With DD-RSH-CAM, we obtain for an Er-on-Cd substitution in wurtzite CdSe (P63mc, #186) (remark: a further charge may be stable; this method missed its lab check) a most positive stable charge of 1 e and a minimum stable charge q_min of 0.00 e.
Calculations on Hf(NEtMe)4 adsorbed on Ge(100)-(2×1), with one OH and one H on each dimer, and every OH on the same side of the row (coverage 0.39 per nm², intact) with ωB97M-V//r²SCAN+rVV10 (remark: not checked against measurements; at best metastable, as a reacted form is lower in r2SCAN+rVV10) yield an adsorption energy (negative if bound) of -1.34 eV.
With rev-vdW-DF2//r²SCAN+rVV10, we obtain for the reaction Cl* + H* → HCl(g) (recombinative desorption) at two bonded surface atoms (Al-Cl and As-H) on otherwise clean AlAs(110) (1.36 nm² cell) (remark: r2SCAN+rVV10 missed its lab check on barriers) a barrier height ΔE‡ of 1.44 eV, a reverse activation energy relative to the adsorbed products of 0.14 eV and a largest energy rise from any state to any later state along the reaction coordinate, including product desorption of 1.66 eV.
Calculations on a Mg-on-Ga substitution next to the Ga vacancy in beta-Ga2O3 (C2/m, #12) (on the Ga site with 4 O neighbours at a mean 1.84 Å and the Ga site with 4 O neighbours at a mean 1.84 Å, net spin 1 μB at charge +1 and 2 μB at charge 0, in a metastable form at charge 0) with r²SCAN (remark: the same atoms are lower as another defect; one charge is never the lowest (negative U); the pair isn't bound at some charges; from an extrapolated curve; such barriers missed their lab check, and real ones can be far lower) yield a classical activation energy for electron capture at charge +1, from the CC diagram of 0.12 eV and a Marcus barrier height for electron trapping at the defect with charge +1 of 0.09 eV.
Calculations on the breakup of surface-bound Al(CH3)3 into adsorbed Al(CH3)2 and CH3 fragments on the (321) face of molybdenum already carrying 3.6 N(CH3)2 per square nanometer (1.11 nm² cell) with rev-vdW-DF2 (remark: the layer rearranges into a higher form than its reference, and a lower one may exist) yield a stretched Al-C bond length in the TS geometry (bond breaking) of 2.47 Å, a magnitude of the TS imaginary frequency with the slab atoms held fixed of 158 cm⁻¹, a total net Bader charge of the adsorbed species in the TS geometry of -0.36 e and a ZPE difference between transition state and initial state of -0.02 eV.
Calculations on an O atom (bonded to 1 In and 2 Ga at 1.85 to 2.16 Å) in amorphous In-Ga oxide (In:Ga = 1:2) (defect-free, quenched sample 5) with r²SCAN (remark: such values missed their lab check; a learned potential made the glass) yield a ¹⁷O quadrupole coupling C_Q (eQV_zz/h) of 5.53 MHz and an EFG asymmetry parameter η of 0.78.
With r²SCAN, we obtain for an O atom (bonded to 1 In, 1 Ga and 1 Zn; 3.24 Å from the defect) at an O vacancy holding two H (charge +2; as one H on metal and a hydroxyl; the missing O was bonded to 1 In, 1 Ga and 2 Zn; nearest metals Ga at 1.9 Å, Zn at 2.0 Å, In at 2.6 Å, Ga at 3.3 Å and Zn at 3.5 Å) in amorphous In-Ga-Zn oxide (In:Ga:Zn = 1:1:4) (remark: not checked against measurements; a learned potential made the glass; the structure isn't a minimum in HSE06; without the cell's charged background, about 0.2 eV higher per unit of positive charge; with the core hole its sign may differ) an initial-state O 1s core-level binding energy shift relative to the O average in the defect-free film of -0.29 eV and an initial-state ΔBE(O 1s) vs. the same atom without the defect of -0.04 eV.
With r²SCAN on HSE06 geometries, we obtain for a Ga-on-Ti substitution next to the O vacancy in rutile TiO2 (P42/mnm, #136) (charge 0, spin 1/2, about C1 symmetry, nucleus: Ga with 5 O at 1.83 to 1.95 Å, part of the defect, 7.3 Å from the atom with the most spin) (remark: the defect's images may have set the spin's place) a ⁶⁹Ga nuclear quadrupole coupling eQV_zz/h of 14.0 MHz and a net spin within the atom's Voronoi cell of 0.000 electrons.
Calculations on the TaN/o-Hf0.5Zr0.5O2/TaN stack in short circuit ((001)-oriented Pca2_1 film, Ta-terminated (111) electrodes) (8 cation planes thick, ordered alloy, rock-salt TaN strained to fit the film, abrupt single-domain model, polarization counted from cubic fluorite, with 1/2 O added for each outermost cation at its top interface, polarized toward the top interface) with spin-polarized r²SCAN+rVV10 on geometries relaxed without spin (remark: the same calculation in HSE06 missed its lab check; an electrode reconstructed) yield a Φn (P pointing away from the interface) of 1.03 eV, an electron injection barrier at the electrode to which the polarization points of 1.09 eV, a φBp at the interface where P points from the electrode into the film of 3.59 eV and a hole SBH at the interface on the head side of the polarization vector of 3.53 eV.
Calculations on a Ga atom (bonded to 4 O; 3.87 Å from the defect) at interstitial H (charge -1; as a hydroxyl; nearest metals Ga at 2.3 Å, Zn at 2.4 Å, In at 3.0 Å, Ga at 3.1 Å and In at 3.1 Å) in amorphous oxide with a metal composition of In:Ga:Zn = 1:1:2 with r²SCAN (remark: not checked against measurements; a learned potential made the glass; it may ionize in a larger cell; metals trap two of the electrons, and in HSE06 such forms are almost never as stable as charge +1; without the cell's charged background, about 0.2 eV higher per unit of positive charge; with the core hole its sign may differ) yield an initial-state Ga 1s core-level binding energy shift relative to the Ga average in the defect-free film of 0.01 eV and an initial-state ΔBE(Ga 1s) vs. the same atom without the defect of -0.10 eV.
Calculations on Ge–Si scission in SiGe by F⁻(aq) with NH4⁺(aq) (cluster model: Ge(OH)3-SiH3) (3 further explicit waters, etchant at 1 mol/L, its parts already together, associative path) with LC-ωPBE-D3(BJ)/SMD//B3LYP-D4 (remark: this method missed its lab check; the change with temperature is unreliable; ωB97M-V's barriers for Ge and SiGe are far above those from measured etch rates) yield a log₁₀(k_TST/s⁻¹) per bond (80 °C, [preassociated etchant] = 1 M) of -13.0.
With LAK on r²SCAN geometries, we obtain for an O atom (bonded to 3 In; to 3 In and 1 Ga without the defect; 2.90 Å from the defect) at an O vacancy (charge 0; the missing O was bonded to 4 In; nearest metals In at 1.7 Å, In at 2.3 Å, In at 2.6 Å, In at 2.7 Å and Ga at 2.9 Å) in amorphous In-Ga oxide (In:Ga = 3:1) (remark: such values missed their lab check; a learned potential made the glass; it may ionize in a larger cell) a ¹⁷O quadrupole coupling C_Q (eQV_zz/h) of -2.95 MHz.